Al$_{3}$CuPt (P3m1), Fe$_{\mathrm{Pt}}$ defect, doped at 1 in 9, biaxially strained by +2% in the (0001) plane
functional: GGA-PBEsol
remark: doubtful: it includes the strain energy of another functional's geometry
substitution energy E$_{sub}$: 1.28 eV

rhombohedral TiAlO3 (R3c, no. 161)
functional: SevenNet-0 (machine-learned potential)
bulk modulus B$_{0}$: 194 GPa

Zn$_{2}$CaSi$_{2}$ (Imm2)
functional: optB88-vdW
N(E) within ~0.4 eV of E$_{F}$: 0.241 states/eV per atom

NbHf$_{2}$VC$_{4}$ (Pmmm), N$_{\mathrm{C}}$ defect (next to 4 Hf and 2 V), 12.5% N substitution
functional: r²SCAN
N(E) within ~0.4 eV of E$_{F}$: 0.291 states/eV per atom

ordered SnS$_{1.75}$Se$_{0.25}$ (R3m), neutral Se$_{\mathrm{Sn}}$ defect (next to 6 S), 24-atom host supercell, chemical potentials taken from the elemental phases
functional: PET-MAD-S 1.6 (machine-learned potential)
formation enthalpy: 2.65 eV

Sn$_{2}$S$_{2}$SeTe (P3m1), neutral V$_{\mathrm{Se}}$ defect, 24-atom host supercell, chemical potentials taken from the elemental phases
functional: PET-OMAD-S (machine-learned potential)
remark: doubtful: it includes the strain energy of another functional's geometry
formation enthalpy: 1.36 eV

TlMo$_{3}$Te$_{3}$ (P6$_{3}$/m), (0001) surface plane, slab thickness = 9.1 Å
functional: GGA-PBEsol
theoretical lowest direct bandgap: 0.175 eV

NiPtCoFe$_{3}$ (P3m1), (11$\bar{2}$0) surface plane, slab thickness = 7.9 Å
functional: revPBE
theoretical bandgap: 0.00 eV

cubic KBH$_{4}$ (F$\bar{4}$3m)
functional: HSE06+D3(BJ)
theoretical lowest direct bandgap: 7.724 eV

15R-ZnS (R3m), (11$\bar{2}$0) surface plane, slab thickness = 5.7 Å
functional: PBE+D3
remark: doubtful: it includes the strain energy of another functional's geometry
surface energy: 0.72 J m⁻²

ordered Ge$_{0.5}$Si$_{0.5}$O$_{2}$ (Pc)
functional: PBE0@PBE
theoretical bandgap: 7.23 eV

PdSe2 (Pa-3)
functional: GGA-PBEsol
N(E) within ~0.4 eV of E$_{F}$: 0.573 states/eV per atom

Cs2LiInCl4 (P4mm), Te substituting for Cl (next to 1 Li), 1 in 16
functional: GGA-PBEsol
a-axis lattice constant: 4.921 Å
c lattice constant: 11.42 Å
average distance from the dopant site to its nearest neighbor: 2.788 Å
change in cell volume per atom: 1.348 %

ordered Ta$_{0.5}$Nb$_{0.5}$N (Pmm2), Sb$_{\mathrm{Ta}}$ defect, 25% antimony, -1% biaxial epitaxial strain on (010), i.e. {11-20} referred to the hexagonal parent cell
functional: GGA-PBE
a-axis lattice constant: 2.862 Å
b: 3.018 Å
c lattice constant: 5.069 Å
⟨d⟩ from the doped site to its 6 NNs: 2.353 Å
change in cell volume per atom: 1.475 %

HfSSe (C2/m), free-standing 2D crystal, N = 2 layers
functional: PBE+D3(BJ)
ionization energy: 5.67 eV

PbSnBa$_{2}$O$_{6}$, film with its surfaces parallel to the (100) planes, roughly 9 angstroms thick
functional: GGA-PBEsol
a-axis lattice constant: 5.902 Å
b: 8.509 Å
mean nearest-neighbour distance: 2.156 Å
distance between the outermost atomic planes: 8.249 Å

BiSbSeTe2 (Pm)
functional: PBE+D3(BJ)
avg. interlayer spacing: 9.785 Å

CdHgZn2S4 (P3m1)
functional: PBE+D4
reciprocal of the direction-averaged inverse hole effective mass: 0.301 m_e

NiKPS$_{4}$ (P4$_{2}$/mnm)
functional: GGA-PBEsol
theoretical maximum gap around the Fermi energy: 0.892 eV
theoretical HOMO-LUMO energy gap ΔE$_{HL}$: 0.892 eV

Al$_{4}$Ga$_{4}$P$_{7}$As (P3m1), neutral V$_{\mathrm{Al}}$ defect (site 2 of 4), 48-atom host supercell, chemical potentials taken from the elemental phases
functional: GGA-PBEsol
remark: doubtful
formation enthalpy: 4.89 eV

SrCo2As2 (I4/mmm), neutral As vacancy, 25-atom cell
functional: GGA-PBEsol
average outward breathing displacement of the defect's nearest neighbours: -0.013 Å
largest displacement of a host atom: 0.091 Å

VScSr$_{2}$O$_{6}$ (I4/m)
functional: CHGNet 0.3.0 (machine-learned potential)
bulk modulus B$_{0}$: 143 GPa

corundum-type Rh$_{2}$O$_{3}$, (0001) surface plane, slab thickness = 9.2 Å
functional: GGA-PBEsol
theoretical lowest direct bandgap: 0.427 eV
experimental value: bulk Rh2O3 (III, Pbca): band gap = 1.2 eV

NiBe$_{4}$Si (F$\bar{4}$3m)
functional: GGA-PBE
remark: doubtful
N(E) within ~0.4 eV of E$_{F}$: 0.240 states/eV per atom